First-principles data

BaSrTi₂O₆ in Pm
functional: DFT-PBEsol
lattice constant a: 3.933 Å
lattice constant b: 7.860 Å
lattice constant c: 3.981 Å